First-principles data

Q: What does PBEsol give for a monoclinic N4 Sc1 Zr5(1 1 -1) slab (C2/m)?
A: The E_surf is 2.07 J/m^2.

Task: estimate the DD-RSH-CAM with spin-orbit coupling result for monoclinic Ag2 Ge1 Hg1 S2 Te2 (C2).
Answer: theoretical excess of the smallest direct bandgap over the fundamental bandgap at the DD-RSH-CAM level 0.03 eV

Task: estimate the DD-r²SCANH result for Ca6Si2O (P21/c).
Answer: theoretical bandgap energy 0.80 eV

Task: estimate the r2SCAN result for orthorhombic Ga1 Nb1 Ti2 (Cmcm).
Answer: net spin moment 0.00 μB per atom